DFT results

Compound & Space group & System & Method & Remark & Result \\
\hline
kesterite Ag2ZnGeS4 & I-4, tetragonal & temperature: 300 & hybrid DFT (HSE06) & - & lattice thermal conductivity in its best direction at 300 K by the Boltzmann equation in HSE06 1.15 W/(m K); mean lattice thermal conductivity with one isotope of each element at 300 K by the Boltzmann equation in HSE06 1.10 W/(m K); share of the heat-carrying phonons' scattering that is by four-phonon collisions at 300 K by the Boltzmann equation in HSE06 29.7 %; free path beyond which half of the heat is carried at 300 K by the Boltzmann equation in HSE06 32.9 nm; lattice thermal conductivity along a at 300 K by the Boltzmann equation in HSE06 1.15 W/(m K); lattice thermal conductivity along b at 300 K by the Boltzmann equation in HSE06 1.15 W/(m K) \\
BaGd2O4 & Pnma & - & hybrid DFT (HSE06) & - & free path beyond which half of the heat is carried at 300 K by the Boltzmann equation in HSE06 25.4 nm; share of the heat-carrying phonons' scattering that is by four-phonon collisions at 300 K by the Boltzmann equation in HSE06 7.3 % \\
Zr4CuP & P4/mcc & compare: mixture & LDA against the same mixture relaxed again & - & energy in LDA above the mixture of its competing phases 63 meV per atom \\
strontium mercury nitride Sr$_{2}$HgN & Cmcm, orthorhombic & - & DFT (r2SCAN) & - & net magnetic moment 0.0 μB/atom \\
ordered Ba$_{0.5}$Sr$_{0.5}$PbO$_{3}$ & Pmn2$_{1}$, orthorhombic & (100) surface plane & DFT (r2SCAN) & - & surface energy 1.0 J/m2 \\
Sr(SH)Br & P6$_{3}$mc, hexagonal & - & r2SCAN+rVV10 & - & volume 28 Å³/atom \\
Sr$_{3}$(BO$_{3}$)As & P6$_{3}$/mmc, hexagonal & - & hybrid DFT (HSE06) & - & lattice thermal conductivity along a at 300 K by the Boltzmann equation in HSE06 2.62 W/(m K); lattice thermal conductivity along b at 300 K by the Boltzmann equation in HSE06 2.62 W/(m K); lattice thermal conductivity along c at 300 K by the Boltzmann equation in HSE06 2.26 W/(m K); free path beyond which half of the heat is carried at 300 K by the Boltzmann equation in HSE06 20.7 nm; mean lattice thermal conductivity with one isotope of each element at 300 K by the Boltzmann equation in HSE06 2.57 W/(m K); share of the heat-carrying phonons' scattering that is by four-phonon collisions at 300 K by the Boltzmann equation in HSE06 9.1 % \\
CuScTe2 & R3m & - & hybrid DFT (HSE06) & - & calculated least direct gap 1.47 eV; calculated band gap with spin-orbit coupling 0.47 eV \\
ordered Mg$_{0.5}$Hg$_{0.5}$SiP$_{2}$ & I-4, tetragonal & - & hybrid DFT (HSE06) & - & calculated least direct gap 2.19 eV \\
intermetallic Ni$_{5}$Al$_{6}$ & Immm, orthorhombic & - & DFT (r2SCAN) & - & formation energy -0.6 eV/atom \\
Ca3MgSe4 & P4/mmm & - & HSEsol & - & electronic permittivity 5.36; lowest optical vibration at Γ 59 cm⁻¹; highest vibration at Γ, with the longitudinal shift 292 cm⁻¹ \\
Ti3Mn & Immm & (010) surface, no spin & DFT (r2SCAN) & - & work function 4.3 eV \\
silver copper titanium telluride AgCuTiTe$_{3}$ & C2/m, monoclinic & - & DFT (r2SCAN) & - & net magnetic moment 0.0 μB/atom \\
ordered Mg$_{0.5}$Hg$_{0.5}$F$_{2}$ & P2$_{1}$/c, monoclinic & (010) surface plane & DFT (r2SCAN) & - & surface energy 0.6 J/m2 \\
aluminum tantalum oxide AlTa$_{3}$O$_{9}$ & Pmc2$_{1}$, orthorhombic & - & DFT (r2SCAN) & - & volume 12 Å³/atom \\
zirconium cadmium oxide Zr$_{3}$Cd$_{2}$O & P4$_{1}$32, cubic & - & r2SCAN+rVV10 & - & shear modulus 73 GPa; Young's modulus 184 GPa \\
Hf2O & Pnnm & - & DFT (r2SCAN) & - & volume 15 Å³/atom \\
Gd3Al5O12 & Ia-3d & - & DFT (r2SCAN) & the magnetic order is undecided & largest atomic moment 6.87 μB; magnetisation 0.00 T; lead of parallel spins over the best other order -1 meV per magnetic atom \\
titanium oxide Ti$_{6}$O & P-31m, trigonal & - & DFT (r2SCAN) & - & net magnetic moment 0.0 μB/atom \\
YPdIn & P-62m & - & DFT (r2SCAN) & - & phonon-limited resistivity at 300 K along the best direction in r2SCAN, with any correction for spin-orbit coupling 28.78 μΩ cm \\
Zr3Al2O & P4132 & (310) surface & DFT (r2SCAN) & - & surface energy 1.9 J/m2 \\
intermetallic ZrCu$_{2}$Cd & Fm-3m, cubic & - & isotropic Eliashberg theory in r2SCAN & - & superconducting temperature by isotropic Eliashberg theory 0.0 K \\
ε-FeSi & - & - & PBEsol, at 300 K with vibrations & - & volume at 300 K with vibrations by PBEsol 10.77 Å³ per atom \\
NaSr$_{2}$NdTi$_{4}$O$_{12}$ & P-42m, tetragonal & (102) surface plane & r2SCAN+rVV10 & - & surface energy 1.5 J/m2 \\